{"formula": "CaCuO(PO4)", "sg": "C2/c, no. 15", "xc": "r2SCAN meta-GGA", "formation energy per atom [eV atom⁻¹]": -2.2}
{"formula": "alpha-MoCl3", "sg": "C2/m", "case": "no spin", "xc": "r²SCAN+D4", "formation energy per atom [eV atom⁻¹]": -1.1, "experiment": "MoCl3 (α, C2/m): formation enthalpy -403.3 kJ/mol (298.15 K)"}
{"formula": "Cs2SrPbI6", "sg": "P4/mmm, no. 123", "xc": "HSEsol", "formation energy per atom [eV atom⁻¹]": -1.4}
{"formula": "MgTiO2(OH)2", "sg": "P21/c, no. 14", "xc": "r²SCAN+D3", "formation energy per atom [eV atom⁻¹]": -2.4}
{"formula": "LiVOF", "sg": "P4/mmm, no. 123", "xc": "r2SCAN meta-GGA", "formation energy per atom [eV atom⁻¹]": -2.5}
{"formula": "Cs4PdTe2", "sg": "R-3m, no. 166", "xc": "r²SCAN+rVV10", "formation energy per atom [eV atom⁻¹]": -1.0}
{"formula": "V2CN", "sg": "R3m", "xc": "r2SCAN meta-GGA", "formation energy per atom [eV atom⁻¹]": -0.9}
{"formula": "cubic CsVF3", "xc": "r2SCAN meta-GGA", "formation energy per atom [eV atom⁻¹]": -3.1}
{"formula": "SrNiF5", "sg": "C2/m, no. 12", "xc": "r²SCAN+U", "formation energy per atom [eV atom⁻¹]": -2.9}
{"formula": "Mg2Ni3GaH2", "sg": "P4/mmm, no. 123", "xc": "r2SCAN meta-GGA", "formation energy per atom [eV atom⁻¹]": -0.2}
{"formula": "Rb2MnH5", "sg": "P4/mmm", "xc": "r2SCAN meta-GGA", "formation energy per atom [eV atom⁻¹]": -0.2}
{"formula": "Na5ZnSiP", "sg": "R3m, no. 160", "xc": "r2SCAN meta-GGA", "formation energy per atom [eV atom⁻¹]": -0.2}
{"formula": "calcium metavanadate", "sg": "C2/c, no. 15", "xc": "r²SCAN+rVV10", "formation energy per atom [eV atom⁻¹]": -2.8, "experiment": "CaV2O6 (C2/m): formation enthalpy -2329.3 kJ/mol (single crystal, 298 K)"}
{"formula": "wurtz-kesterite Li2ZnSnSe4", "xc": "HSEsol", "formation energy per atom [eV atom⁻¹]": -0.9}
{"formula": "LiNi2O4", "sg": "Imma, no. 74", "xc": "r²SCAN+U", "formation energy per atom [eV atom⁻¹]": -1.2}
{"formula": "Bi2SnO5", "sg": "C2/c, no. 15", "xc": "r2SCAN meta-GGA", "formation energy per atom [eV atom⁻¹]": -1.4}
{"formula": "enargite-type copper selenophosphate", "xc": "r2SCAN meta-GGA", "formation energy per atom [eV atom⁻¹]": -0.2}
{"formula": "Fe2ZrAl", "sg": "Fm-3m, no. 225", "xc": "GGA-PBE", "formation energy per atom [eV atom⁻¹]": -0.3}
{"formula": "MoPt2Zn", "sg": "P4/mmm, no. 123", "xc": "r2SCAN meta-GGA", "formation energy per atom [eV atom⁻¹]": -0.5}
{"formula": "CaHBO3", "sg": "P21, no. 4", "xc": "HSE06 hybrid DFT", "formation energy per atom [eV atom⁻¹]": -2.5}
{"formula": "Li6BeF8", "sg": "Fm-3m, no. 225", "xc": "HSE06 hybrid DFT", "formation energy per atom [eV atom⁻¹]": -3.1}
{"formula": "Lu3Zn2F13", "sg": "C2/m, no. 12", "xc": "GGA-PBE", "formation energy per atom [eV atom⁻¹]": -3.4}
{"formula": "LiMnVS3", "sg": "R3c", "xc": "r2SCAN meta-GGA", "formation energy per atom [eV atom⁻¹]": -1.2}
{"formula": "Rb2FeVO5", "sg": "P212121, no. 19", "xc": "r2SCAN meta-GGA", "formation energy per atom [eV atom⁻¹]": -2.2}
{"formula": "RaSrI4", "sg": "P21, no. 4", "xc": "HSEsol", "formation energy per atom [eV atom⁻¹]": -1.9}
{"formula": "CaAu2InAl", "sg": "P4/nmm, no. 129", "xc": "r2SCAN meta-GGA", "formation energy per atom [eV atom⁻¹]": -0.6}
{"formula": "ordered Hf0.25Ti0.75", "sg": "Pm-3m, no. 221", "xc": "GGA-PBE", "formation energy per atom [eV atom⁻¹]": 0.1}
{"formula": "Ta2FeB2", "sg": "P4/mbm, no. 127", "xc": "r2SCAN meta-GGA", "formation energy per atom [eV atom⁻¹]": -0.7}
{"formula": "europium titanium oxide", "sg": "Imma, no. 74", "xc": "r2SCAN meta-GGA", "formation energy per atom [eV atom⁻¹]": -3.5}
{"formula": "Li2CaAmH6", "sg": "Fm-3m", "xc": "r2SCAN meta-GGA", "formation energy per atom [eV atom⁻¹]": -0.5}
{"formula": "Cd2SiS4", "sg": "P-42m, no. 111", "xc": "r2SCAN meta-GGA", "formation energy per atom [eV atom⁻¹]": -0.8}
{"formula": "Cs12Cr5O16F7", "sg": "C2", "xc": "r²SCAN+U", "formation energy per atom [eV atom⁻¹]": -2.4}